First-principles data

Task: estimate the r2SCAN result for In6Ga2Bi (space group C2/m).
Answer: reflectivity for light of wavelength 450 nm 85 %, reflectivity for light of wavelength 550 nm 85 %, reflectivity for light of wavelength 633 nm 84 % and reflectivity for light of wavelength 650 nm 83 %

Task: estimate the r2SCAN result for Ba2Pd2Pt (space group Immm).
Answer: reflectivity for light of wavelength 450 nm 46 %, reflectivity for light of wavelength 550 nm 43 %, reflectivity for light of wavelength 633 nm 44 % and reflectivity for light of wavelength 650 nm 44 %

Task: estimate the r2SCAN result for Pd3In2Se2 (space group R-3m).
Answer: reflectivity for light of wavelength 450 nm 38 %, reflectivity for light of wavelength 550 nm 45 %, reflectivity for light of wavelength 633 nm 45 % and reflectivity for light of wavelength 650 nm 46 %

Q: What does r2SCAN give for Au2PbP2 (space group Cmcm)?
A: The reflectivity for light of wavelength 450 nm is 43 %, the reflectivity for light of wavelength 550 nm is 47 %, the reflectivity for light of wavelength 633 nm is 47 % and the reflectivity for light of wavelength 650 nm is 47 %.

Q: What does r2SCAN give for Sc3Hf4TiN8 (space group R-3m)?
A: The reflectivity for light of wavelength 450 nm is 7 %, the reflectivity for light of wavelength 550 nm is 72 %, the reflectivity for light of wavelength 633 nm is 86 % and the reflectivity for light of wavelength 650 nm is 87 %.

Q: What does r2SCAN give for Y4Pd2In5 (space group P2/m)?
A: The reflectivity for light of wavelength 450 nm is 48 %, the reflectivity for light of wavelength 550 nm is 54 %, the reflectivity for light of wavelength 633 nm is 54 % and the reflectivity for light of wavelength 650 nm is 55 %.

Task: estimate the r2SCAN result for Co3Rh (space group Pm-3m).
Answer: reflectivity for light of wavelength 450 nm 63 %, reflectivity for light of wavelength 550 nm 67 %, reflectivity for light of wavelength 633 nm 64 % and reflectivity for light of wavelength 650 nm 64 %

Task: estimate the r2SCAN result for Pd2Pt3In2 (space group C2/m).
Answer: reflectivity for light of wavelength 450 nm 53 %, reflectivity for light of wavelength 550 nm 57 %, reflectivity for light of wavelength 633 nm 60 % and reflectivity for light of wavelength 650 nm 61 %